bare Co(0001), inhibitor layer of (dimethylamino)trimethylsilane (bound by SiMe3(NMe2) → SiC5H14N* + ½ H2), 1.47 nm² cell, 0.7 molecules per nm² / r2SCAN+rVV10 / mean length of the C-Co bonds to the surface: 2.20 Å / mean length of the N-Co bonds to the surface: 2.07 Å / mean Bader charge of a molecule's largest adsorbed fragment: -0.28 e / change in the cell's dipole moment from the uninhibited surface (positive if its positive end points outward): 0.91 e Å